Simulation summary

PBEsol run on RaMnTeO6 in P312, neutral Te interstitial, 27-atom cell finished: net spin magnetisation per cell = 8.929 μ_B, highest spin moment of any atom = 2.362 μ_B
r2SCAN run on pyrochlore calcium pyroniobate, rhodium substitutional on niobium (Rh(Nb)), 1 of 8 replaced finished: net spin magnetisation per cell = 2 μ_B, highest spin moment of any atom = 0.829 μ_B
optB86b-vdW run on D03 Fe₃Ge (remark: doubtful) finished: net spin magnetisation per cell = 21.76 μ_B
N12-SX run on Ti2ZnN in P63/mmc, Cr substituting for Zn, 1 in 8 finished: net spin magnetisation per cell = 2.205 μ_B, highest spin moment of any atom = 3.188 μ_B
HSE06 run on CsRbCdHgSb₂ in #156, indium substitutional on mercury (In(Hg)), 1 of 4 replaced (remark: doubtful: a missing or small moment may come from starting with too little spin, or none) finished: net spin magnetisation per cell = 0.000 μ_B, highest spin moment of any atom = 0.000 μ_B
HSE06 run on GaAl₃P₂As₂ in #38, neutral phosphorus-on-gallium antisite (P(Ga)), 32-atom host supercell (remark: doubtful) finished: net spin magnetisation per cell = 0.500 μ_B, highest spin moment of any atom = 0.052 μ_B
rev-vdW-DF2 run on Sr₅Ca₃Si₄ in #6, neutral strontium vacancy (V(Sr)) (site 1 of 5), 24-atom host supercell (remark: doubtful: the moment doesn't fit the electron count, so bands are partly filled on this k-mesh) finished: net spin magnetisation per cell = 1.596 μ_B, highest spin moment of any atom = 0.120 μ_B
HSEsol run on OsTlO3 in R-3, neutral Tl-on-Os antisite, 40-atom cell finished: net spin magnetisation per cell = 1 μ_B, highest spin moment of any atom = 1.478 μ_B
PBEsol run on ZnTiNb₂O₈ in #3, indium substitutional on zinc (In(Zn)), 1 of 4 replaced finished: net spin magnetisation per cell = 1 μ_B, highest spin moment of any atom = 0.110 μ_B
PBEsol run on Tl₃TiOF₅ in #1, neutral thallium vacancy (V(Tl)) (site 3 of 3), 30-atom host supercell finished: net spin magnetisation per cell = 1 μ_B, highest spin moment of any atom = 0.211 μ_B
r2SCAN run on rubidium hexatitanate (Rb₂Ti₆O₁₃) in #12, neutral oxygen vacancy (V(O)) (site 3 of 7), 42-atom host supercell finished: net spin magnetisation per cell = 2 μ_B, highest spin moment of any atom = 0.363 μ_B
r2SCAN+rVV10 run on Pb3Mn3P2TeO14 in P321, Si substituting for P, 1 in 4 (remark: not the ground state) finished: net spin magnetisation per cell = 29 μ_B, highest spin moment of any atom = 4.251 μ_B
PBEsol run on KCu₂NbSe₄ in #6, antimony substitutional on selenium (Sb(Se)) (next to 1 Cu and 1 Nb), 1 of 16 replaced (remark: doubtful) finished: net spin magnetisation per cell = 0.250 μ_B, highest spin moment of any atom = 0.048 μ_B
r2SCAN+D3(BJ)-ATM run on RbCuO in #139, cadmium substitutional on copper (Cd(Cu)), 1 of 12 replaced finished: net spin magnetisation per cell = 1 μ_B, highest spin moment of any atom = 0.129 μ_B
HSEsol run on BaLa₂FeS₅ in #140, antimony substitutional on iron (Sb(Fe)), 1 of 4 replaced finished: net spin magnetisation per cell = 11 μ_B, highest spin moment of any atom = 3.388 μ_B
PBEsol+SOC run on CdP2 in Pna21, Fe substituting for Cd, 25% Fe finished: net spin magnetisation per cell = 3.998 μ_B, highest spin moment of any atom = 3.128 μ_B, maximum on-site orbital magnetic moment (absolute value) = 0.078 μ_B
r2SCAN run on MnAs₂F₁₂, neutral fluorine vacancy (V(F)) (site 2 of 6) in a sheet, 45-atom host supercell finished: net spin magnetisation per cell = 14 μ_B, highest spin moment of any atom = 4.601 μ_B
r2SCAN run on chalcopyrite zinc germanium diphosphide, silicon substitutional on phosphorus (Si(P)), 1 of 16 replaced (remark: doubtful) finished: net spin magnetisation per cell = 0.220 μ_B, highest spin moment of any atom = 0.055 μ_B
LDA run on gamma-indium(II) selenide in #160, lithium substitutional on selenium (Li(Se)) (site 1 of 2), 1 of 14 replaced (remark: doubtful) finished: net spin magnetisation per cell = 0.000 μ_B, highest spin moment of any atom = 0.000 μ_B
M06-SX run on Rb₃K₂AuBi₂ in #166, neutral gold vacancy (V(Au)), 32-atom host supercell finished: net spin magnetisation per cell = 1 μ_B, highest spin moment of any atom = 0.210 μ_B
MVS run on Na₂MnGeO₄ in #7, neutral germanium vacancy (V(Ge)), 32-atom host supercell finished: net spin magnetisation per cell = 16 μ_B, highest spin moment of any atom = 3.694 μ_B
HSE06 run on gamma-erbium(III) hydride, neutral hydrogen vacancy (V(H)) (9-fold site), 24-atom host supercell finished: net spin magnetisation per cell = 18.99 μ_B, highest spin moment of any atom = 2.988 μ_B
r2SCAN+rVV10 run on orthorhombic LaInO3 in Pnma, Re substituting for In, 1 in 8 finished: net spin magnetisation per cell = 2 μ_B
PBEsol run on Mg2PN3 in Cmc21, Fe substituting for P, 1 in 6 finished: net spin magnetisation per cell = 1 μ_B, highest spin moment of any atom = 0.669 μ_B
r2SCAN run on CaLaFeSnO₆ in #7, chlorine substitutional on oxygen (Cl(O)) (site 6 of 6), 1 of 24 replaced (remark: not the ground state) finished: net spin magnetisation per cell = 19 μ_B, highest spin moment of any atom = 4.024 μ_B
optB88-vdW run on SrH₂O₂ in #62, potassium substitutional on strontium (K(Sr)), 1 of 8 replaced finished: net spin magnetisation per cell = 0.988 μ_B, highest spin moment of any atom = 0.198 μ_B
r2SCAN run on PbCd₅S₃Se₃ in #8, neutral cadmium vacancy (V(Cd)) (site 3 of 5), 36-atom host supercell finished: net spin magnetisation per cell = 2 μ_B, highest spin moment of any atom = 0.281 μ_B
PBEsol run on La₂HfZrO₇ in #74, neutral lanthanum vacancy (V(La)) (site 2 of 2), 44-atom host supercell (remark: doubtful: the moment doesn't fit the electron count, so bands are partly filled on this k-mesh) finished: net spin magnetisation per cell = 2.873 μ_B, highest spin moment of any atom = 0.209 μ_B
HSE06 run on Ta₃MnGa₂C₂ in #156 (remark: doubtful) finished: net spin magnetisation per cell = 11.67 μ_B
rVV10 run on InGaSe₃ in #12, mercury substitutional on gallium (Hg(Ga)), 1 of 6 replaced (remark: doubtful: the moment doesn't fit the electron count, so bands are partly filled on this k-mesh) finished: net spin magnetisation per cell = 0.647 μ_B, highest spin moment of any atom = 0.090 μ_B
AM05 run on Ba4Au2AsP in P2/m, neutral Cu interstitial, 32-atom cell (remark: doubtful) finished: net spin magnetisation per cell = 0.217 μ_B, highest spin moment of any atom = 0.029 μ_B
PBEsol run on MgCdZnSe₃ in #44, neutral cadmium vacancy (V(Cd)), 30-atom host supercell (remark: doubtful) finished: net spin magnetisation per cell = 0.148 μ_B, highest spin moment of any atom = 0.151 μ_B